Calculated properties

r2SCAN run on tetragonal MgSc2Fe (P4/mmm), +2% equibiaxial strain in (001) (remark: without LO-TO splitting) finished: highest Γ-point phonon frequency = 289 cm-1
PET-OMat-S (machine-learned potential) run on hexagonal PtCo3Ge2 (P-6m2) (remark: without LO-TO splitting) finished: highest Γ-point phonon frequency = 279 cm-1
PBEsol run on cubic Pd7Cd (Fm-3m) (remark: without LO-TO splitting) finished: highest Γ-point phonon frequency = 229 cm-1
SevenNet-0 (machine-learned potential) run on tetragonal UAg2Ge2 (I4/mmm) (remark: without LO-TO splitting) finished: highest Γ-point phonon frequency = 277 cm-1